First-principles data

When Fe3Pt4Al in Pmmm is calculated with PBEsol, the mean atomic volume is 13.6 A^3/atom.
We ran rVV10 on SbPS in P4/nmm and found that its electronic DOS in a window of about ±0.2 eV centered on the Fermi energy is 0.280 states/eV per atom.
We ran HSE06 on Ba2SrWO6 in C2/m (ε_biax = +0.75% in the (010) plane) and found that its distance from oxygen to the furthest atom in its first coordination sphere is 1.931 angstrom and its (010) out-of-plane strain is -0.645 %.
We ran PET-MAD-S 1.6 (machine-learned potential) on Ag2ScSbSe4 in Cmme and found that its ΔEf is -0.71 eV/atom.
We ran HSE06+D3(BJ) on Nb2Pt3S6Se4 in P3m1 and found that its calculated band gap is 0.00 eV.
When ordered Ge1.5Si1.5N4 in R3 is calculated with GLLB-SC, the electron band mass is 0.35 m_e.
We ran r2SCAN on Sc4HfTaCo6 in I4/mmm and found that its magnetic moment per atom is 0.29 Bohr magnetons per atom.
When NpSbTe in P4/nmm is calculated with PET-OMat-S (machine-learned potential), the bulk modulus B0 is 57 GPa.
When CaRh3Ge2 in P6/mmm is calculated with RPA@r2SCAN, the ΔEf is -0.69 eV/atom.
We ran DD-PBE0 on TlKS in Pnma and found that its calculated min. direct gap is 2.236 eV.
We ran r2SCAN on Pb2ScBiO6 in Fm-3m (constrained to the Ba2ScBiO6 lattice) and found that its calculated band gap is 2.20 eV.
When Pb6Zn4Se2TeS7 in Pm is calculated with PET-OMat-S (machine-learned potential) (remark: without LO-TO splitting), the highest Γ-point phonon frequency is 322 cm^-1.
When Zr2WCr2Mo in C2/m is calculated with PBEsol, the mean atomic volume is 16.3 A^3/atom.
When Cs2AuCuTe2 in C2/m is calculated with PBEsol, the Hill-averaged shear modulus GH is 4.58 GPa, the Young's modulus (Voigt–Reuss–Hill average) is 12.25 GPa, the Hill-averaged Poisson ratio is 0.339, the polycrystalline longitudinal sound velocity is 1.904 km/s and the shear sound speed (polycrystalline) is 0.941 km/s.
When Th4N2Bi2SO in C222 (+1% biaxial strain in the (100) plane) is calculated with SevenNet-l3i5 (machine-learned potential), the strain energy is 2.096 meV atom⁻¹ and the direction-averaged in-plane stress σip (positive for tension) is 1.437 GPa.
When CaSn2Cd3O6 in P4mm is calculated with MN15-L, the electronic DOS in a window of about ±0.4 eV centered on the Fermi energy is 0.118 states/eV per atom.
When SnGeSi6 in P1 is calculated with PBEsol, the density ρ is 3.406 g/cc, the average nearest-neighbor distance is 2.386 angstrom, the a-axis lattice constant is 6.847 angstrom, the unit-cell edge length b is 6.850 angstrom and the c is 12.53 angstrom.
We ran r2SCAN on C14 TiCr2 in P63/mmc (-3% biaxial strain in the (0001) plane, other dimensions held) and found that its electronic DOS in a window of about ±0.4 eV centered on the Fermi energy is 0.669 states/eV per atom and its direction-averaged in-plane stress σip (positive for tension) is -16.75 GPa.
We ran r2SCAN on HfNbMo2N4 in P-3m1 (33% unlike-species pairs, P-3m1 ordering) and found that its mean atomic volume is 10.6 A^3/atom.
We ran rev-vdW-DF2 on TiAg in P4/mmm (remark: doubtful: it includes the strain energy of another functional's geometry) and found that its ΔE relative to the R-3m configuration is -64.54 meV atom⁻¹.
We ran r2SCAN on BaAuZn2Ga in I4mm and found that its mean atomic volume is 22.2 A^3/atom.
We ran PBEsol on SrBiFeTiO6 in R3 (remark: not the ground state) and found that its magnetic moment per atom is 0.50 Bohr magnetons per atom.
When Ta7Si in I4/mmm is calculated with r2SCAN, the ΔEf is -0.05 eV/atom.
When MoPtAgAl in F-43m is calculated with LAK, the magnetic moment per atom is 0.48 Bohr magnetons per atom.